According to HSE06 hybrid DFT, a Mo dopant on a Si site (MoSi) in 4H-SiC (4H polytype, charge 0, spin 1, on the quasi-cubic site of Si, about C3v symmetry, nucleus: Si with 4 C at 1.87 to 1.90 Å, 3.04 Å from the atom with the most spin, mean of 3 alike) has an atomic spin population (Voronoi partitioning) of 0.017 electrons, a s contribution to the site's PAW-sphere spin magnetisation of 0.006 electrons, a p-projected spin magnetization within the atom's PAW sphere of 0.007 electrons and a d contribution to the site's PAW-sphere spin magnetisation of 0.001 electrons.

At the r2SCAN on HSE06 geometries level, the Ca–C complex (CaHf–CO) in monoclinic HfO$_{2}$ (charge -1, spin 1/2, on the O site with 3 Hf at a mean 2.08 Å, about C1 symmetry, nucleus: C with 1 O at 1.47 Å and 2 Hf at 2.14 to 2.22 Å, part of the defect and with the most spin) shows an atomic spin population (Voronoi partitioning) of 0.712 electrons.

According to DD-PBE0 on HSE06 geometries, the Bi–Au complex (BiSi–AuSi) in Si-I (charge -1, spin 1/2, about C1 symmetry, nucleus: Au with 3 Si at 2.35 to 2.38 Å and 1 Bi at 2.78 Å, part of the defect, 2.38 Å from the atom with the most spin) has an atomic spin population (Voronoi partitioning) of 0.170 electrons.

According to HSE06 hybrid DFT, F on O's site next to Ga on Zr's site in monoclinic ZrO2 (space group P21/c) (charge +1, spin 1/2, on the O site with 3 Zr at a mean 2.09 Å, about C1 symmetry, nucleus: Ga with 5 O at 1.90 to 2.12 Å, part of the defect, 2.12 Å from the atom with the most spin) (remark: a lower, rearranged state exists) has an atomic spin population (Voronoi partitioning) of -0.008 electrons, a s contribution to the site's PAW-sphere spin magnetisation of -0.003 electrons, a p-projected spin magnetization within the atom's PAW sphere of -0.006 electrons and a d contribution to the site's PAW-sphere spin magnetisation of -0.001 electrons.

At the r2SCAN on HSE06 geometries level, the Si–S complex (SiAl–SN) in w-AlN (charge +1, spin 1/2, about Cs symmetry, nucleus: Al with 4 N at 1.89 to 1.93 Å, 3.28 Å from the atom with the most spin) shows an atomic spin population (Voronoi partitioning) of 0.017 electrons.

According to HSE06 hybrid DFT, the Ga–F complex (GaHf–FO) in ordered Hf$_{0.5}$Zr$_{0.5}$O$_{2}$ (space group Pc) (polar orthorhombic phase, Hf and Zr in alternate (001) planes, charge -1, spin 1/2, on the O site with 2 Hf and 1 Zr at a mean 2.11 Å, about C1 symmetry, nucleus: Hf with 7 O at 2.04 to 2.26 Å, 3.5 Å from the atom with the most spin) (remark: this charge is never the stable one) has an atomic spin population (Voronoi partitioning) of 0.006 electrons and a d contribution to the site's PAW-sphere spin magnetisation of 0.006 electrons.

At the HSE06 hybrid DFT level, Mg on Si's site next to interstitial Na in alpha-quartz SiO2 (space group P3221) (charge 0, spin 1/2, about C1 symmetry, nucleus: Si with 4 O at 1.60 to 1.64 Å, 1.64 Å from the atom with the most spin) shows an atomic spin population (Voronoi partitioning) of 0.000 electrons, a s contribution to the site's PAW-sphere spin magnetisation of -0.002 electrons, a p-projected spin magnetization within the atom's PAW sphere of -0.003 electrons and a d contribution to the site's PAW-sphere spin magnetisation of 0.003 electrons.

According to DD-PBE0 on HSE06 geometries, a Cl dopant on an O site (ClO) in cubic Y$_{2}$O$_{3}$ (charge 0, spin 1/2, about C1 symmetry, nucleus: Y with 6 O at 2.23 to 2.37 Å, 3.54 Å from the atom with the most spin) has an atomic spin population (Voronoi partitioning) of 0.140 electrons.

At the DD-PBE0 on HSE06 geometries level, Ir on Sn's site in rutile SnO2 (space group P42/mnm) (charge +1, spin 1, about D2h symmetry, nucleus: Sn with 6 O at 2.06 to 2.07 Å, 4.77 Å from the atom with the most spin, mean of 4 alike) shows an atomic spin population (Voronoi partitioning) of 0.000 electrons.